Computed values

1. wurtzite GaN (space group #186), Mn(Ga)-Ca(Ga) complex, charge +1, spin 1, about Cs symmetry, nucleus: Ga with 4 N at 1.92 to 2.02 Å, 3.17 Å from the atom with the most spin, mean of 2 alike: hybrid DFT (HSE06) (remark: the isotropic part lacks core polarization) ⁶⁹Ga isotropic hyperfine coupling 26.5 MHz, ⁶⁹Ga anisotropic hyperfine parameter b (A∥ = a + 2b) 1.93 MHz